First-principles data

Formula, Space group, Case, Method, Remark, Theoretical band gap [eV]
FeRbSe2, "I-4m2, no. 119", -, WC, not the ground state, 0.00
Mn3V2O8, P-1, on the lattice of Zn3V2O8, GW (G₀W₀@HSE06), -, 2.55
Br4NbOTl, "C2, no. 5", -, RS-DDH, -, 2.15
MnTiF6 (manganese hexafluorotitanate), "R-3, no. 148", -, AM05, -, 1.49
BeBrCl3Cu2, "Cm, no. 8", -, HSE, -, 3.92
AsPZn, "C2, no. 5", -, DD-RSH-CAM, -, 1.28
AgCl3Na2, "Immm, no. 71", under biaxial strain of -1% in the (001) plane, HSE, -, 3.94
Ge2Ni6Si, "P-62m, no. 189", -, HSE, -, 0.00
NbPt2Zn3, "P4/mmm, no. 123", using the NbNi2Zn3 cell parameters, HSE12s, -, 0.00
ZrAgGa, I4mm, -, r²SCAN, -, 0.00
IrTi2Zn5, "I4/mmm, no. 139", -, GGA-PBEsol, -, 0.00
Au3H3La3P2Sb, "R3, no. 146", -, r2SCAN0, -, 1.37
MoN3NbZr, "P3m1, no. 156", -, GGA-PBEsol, -, 0.00
Br2FrNa2ORb, "I4mm, no. 107", -, HSE, -, 2.52
In2N6Sc3Y, "Amm2, no. 38", -, GGA-PBEsol, -, 0.51
Ba4PdPtSr6, "C2/m, no. 12", -, HISS, -, 0.00